DFT results

r2SCAN+rVV10 run on bare (0001)-oriented ruthenium surface, N atom (bonded to 2 C and Zr, and to Ru of the surface; one of 3 alike) of intact adsorbed Zr(NMe2)4, coverage 0.99 per nm² finished: d_N-C = 1.46 angstrom, d_N-Zr = 2.16 angstrom, interatomic distance of the N-Ru bond (adsorbate to substrate) = 2.22 angstrom, z coordinate relative to the highest non-hydrogen atom of the slab without adsorbate = 2.3 angstrom
r2SCAN+rVV10 run on TiO2(110) (rutile, clean surface), N atom (in C2H6N; bonded to 2 C, and to Ti of the surface) of the adsorbed product of the step Hf(NMe2)4 → Hf(NMe2)3* + NMe2*, coverage 0.87 per nm² (remark: the product may have lower forms) finished: d_N-C = 1.45 angstrom, interatomic distance of the N-Ti bond (adsorbate to substrate) = 1.89 angstrom, z coordinate relative to the highest non-hydrogen atom of the slab without adsorbate = 0.9 angstrom
r2SCAN+rVV10 run on OH-terminated amorphous HfO2 (6.7 OH nm⁻²), N atom (in C8H25HfN4; bonded to 2 C and Hf; one of 2 alike) of reacted Hf(NMe2)4 (turned into C8H25HfN4 (with H from the slab, on Hf and O)), coverage 0.84 per nm² (remark: one small patch, and a learned potential made the glass; other products may be lower) finished: d_N-C = 1.45 angstrom, d_N-Hf = 2.07 angstrom, z coordinate relative to the highest non-hydrogen atom of the slab without adsorbate = 1.0 angstrom
r2SCAN+rVV10 run on bare AlN(10-10), N atom (bonded to 2 C and Si, and to Al of the surface; one of 2 alike) of intact adsorbed SiMe2(NMe2)2, coverage 1.08 per nm² (remark: at best metastable, as a reacted form is lower) finished: d_N-C = 1.50 angstrom, d_N-Si = 1.82 angstrom, interatomic distance of the N-Al bond (adsorbate to substrate) = 2.12 angstrom, z coordinate relative to the highest non-hydrogen atom of the slab without adsorbate = 2.1 angstrom
r2SCAN+rVV10 run on clean NiSi(010) slab (Miller indices referred to the Pnma cell with b shortest), N atom (bonded to 2 C and Si, and to Si of the surface) of intact adsorbed SiMe3(NMe2), coverage 0.89 per nm² (remark: the thin slab distorts; the surface is metastable, as it has a lower form) finished: d_N-C = 1.49 angstrom, d_N-Si = 1.87 angstrom, interatomic distance of the N-Si bond (adsorbate to substrate) = 2.02 angstrom, z coordinate relative to the highest non-hydrogen atom of the slab without adsorbate = 2.1 angstrom
r2SCAN+rVV10 run on bare (111)-oriented iridium surface, N atom (bonded to 2 C and Sn, and to Ir of the surface; one of 2 alike) of intact adsorbed Sn(NMe2)4, coverage 0.98 per nm² (remark: partly dissociated, with a bond stretched by over 18%; at best metastable, as a reacted form is lower) finished: d_N-C = 1.46 angstrom, d_N-Sn = 2.40 angstrom, interatomic distance of the N-Ir bond (adsorbate to substrate) = 2.11 angstrom, z coordinate relative to the highest non-hydrogen atom of the slab without adsorbate = 2.2 angstrom
r2SCAN+rVV10 run on α-cristobalite SiO2(101) surface with 4.9 single silanol groups per nm², N atom (in a molecule with no bond to the surface; bonded to 2 C and Si; accepting an H bond from O) of intact adsorbed SiH3(NiPr2), coverage 0.61 per nm² finished: d_N-C = 1.49 angstrom, d_N-Si = 1.75 angstrom, H···acceptor distance of the hydrogen bond accepted from O = 1.80 angstrom, z coordinate relative to the highest non-hydrogen atom of the slab without adsorbate = 2.2 angstrom
r2SCAN+rVV10 run on H/Si(100)-(2×1) (1 ML, one H per dimer atom), N atom (in C10H24MoN3; bonded to C and Mo; one of 2 alike) of the adsorbed product of the step Si-H* + Mo(NtBu)2(NMe2)2 → Si-Mo(NtBu)2(NMe2)* + HNMe2, coverage 0.85 per nm² (remark: the product may have lower forms) finished: d_N-C = 1.45 angstrom, d_N-Mo = 1.76 angstrom, z coordinate relative to the highest non-hydrogen atom of the slab without adsorbate = 3.1 angstrom
r2SCAN+rVV10 run on bare hexagonal La2O3(0001), N atom (in C2H6N; bonded to 2 C, and to 2 La of the surface) of the adsorbed product of the step SiMe3(NMe2) → SiMe3* + NMe2*, coverage 0.83 per nm² (remark: the product may have lower forms) finished: d_N-C = 1.45 angstrom, min. N-La bond length (to surface) = 2.59 angstrom, max. N-La bond length (adsorbate-substrate) = 2.64 angstrom, z coordinate relative to the highest non-hydrogen atom of the slab without adsorbate = 1.3 angstrom
r2SCAN+rVV10 run on bare (111)-oriented aluminum surface, N atom (bonded to 2 C and Hf; one of 2 alike) of intact adsorbed Hf(NMe2)4, coverage 0.91 per nm² finished: d_N-C = 1.45 angstrom, d_N-Hf = 2.03 angstrom, z coordinate relative to the highest non-hydrogen atom of the slab without adsorbate = 4.0 angstrom
r2SCAN+rVV10 run on OH-terminated amorphous InGaZnO4 (6.9 OH nm⁻²), N atom (in C8H25N4Zr; bonded to 2 C and Zr; one of 2 alike) of reacted Zr(NMe2)4 (turned into C8H25N4Zr (with H from the slab, on Ga and O)), coverage 0.86 per nm² (remark: one small patch, and a learned potential made the glass; the surface is metastable, as it has a lower form; other products may be lower) finished: d_N-C = 1.45 angstrom, d_N-Zr = 2.11 angstrom, z coordinate relative to the highest non-hydrogen atom of the slab without adsorbate = 2.3 angstrom
r2SCAN+rVV10 run on bare β-Si3N4(0001), N atom (bonded to 2 C and Si, and to Si of the surface) of intact adsorbed SiMe3(NMe2), coverage 0.67 per nm² (remark: the surface is metastable, as it has a lower form; at best metastable, as a reacted form is lower) finished: d_N-C = 1.51 angstrom, d_N-Si = 1.90 angstrom, interatomic distance of the N-Si bond (adsorbate to substrate) = 1.91 angstrom, z coordinate relative to the highest non-hydrogen atom of the slab without adsorbate = 1.6 angstrom
r2SCAN+rVV10 run on bare, unpassivated (-111) surface of the monoclinic polymorph of ZrO2, N atom (in C2H6N; bonded to 2 C, and to Zr of the surface) of the adsorbed product of the step Hf(NMe2)4 → Hf(NMe2)3* + NMe2*, coverage 0.75 per nm² (remark: the product may have lower forms) finished: d_N-C = 1.45 angstrom, interatomic distance of the N-Zr bond (adsorbate to substrate) = 2.09 angstrom, z coordinate relative to the highest non-hydrogen atom of the slab without adsorbate = 1.3 angstrom
r2SCAN+rVV10 run on clean α-Al2O3(0001), N atom (in C4H12NSi; bonded to 2 C and Si, and to Al of the surface) of reacted SiH3(NEt2) (split into C4H12NSi (on Al and O) and H (on Al)), coverage 0.73 per nm² (remark: other products may be lower) finished: d_N-C = 1.50 angstrom, d_N-Si = 1.86 angstrom, interatomic distance of the N-Al bond (adsorbate to substrate) = 1.94 angstrom, z coordinate relative to the highest non-hydrogen atom of the slab without adsorbate = 2.1 angstrom
r2SCAN+rVV10 run on bare (110)-oriented molybdenum surface, N atom (in CH3N; bonded to C, and to 3 Mo of the surface) of the adsorbed product of the step NMe2* → NMe* + CH3* (earlier: NMe2 is adsorbed alone), coverage 0.89 per nm² (remark: the product may have lower forms) finished: d_N-C = 1.47 angstrom, min. N-Mo bond length (to surface) = 2.08 angstrom, max. N-Mo bond length (adsorbate-substrate) = 2.11 angstrom, z coordinate relative to the highest non-hydrogen atom of the slab without adsorbate = 1.3 angstrom
r²SCAN run on 4H-silicon carbide, N interstitial, 4H polytype, charge -1, C1 symmetry finished: N–C bond length at the defect = 1.438 angstrom, net μ_spin = 0 μ_B
r2SCAN+rVV10 run on clean TiN(100), N atom (bonded to 3 C, and to Ti of the surface) of intact adsorbed NMe3, coverage 0.86 per nm² finished: d_N-C = 1.47 angstrom, interatomic distance of the N-Ti bond (adsorbate to substrate) = 2.45 angstrom, z coordinate relative to the highest non-hydrogen atom of the slab without adsorbate = 2.4 angstrom
r2SCAN+rVV10 run on gaseous tris(dimethylamido)aluminium dimer ([Al(NMe2)3]2), N atom (bonded to 2 C and 2 Al; one of 2 alike), isolated molecule finished: d_N-C = 1.48 angstrom, smallest bonded N–Al distance = 1.96 angstrom, longest N–Al bond length = 1.98 angstrom
r2SCAN+rVV10 run on gaseous tetrakis(ethylmethylamido)hafnium (Hf(NEtMe)4), N atom (bonded to 2 C and Hf; one of 4 alike), isolated molecule finished: d_N-C = 1.45 angstrom, d_N-Hf = 2.03 angstrom
r2SCAN+rVV10 run on gaseous tetrakis(dimethylamido)molybdenum (Mo(NMe2)4), N atom (bonded to 2 C and Mo; one of 4 alike), isolated molecule finished: d_N-C = 1.45 angstrom, d_N-Mo = 1.94 angstrom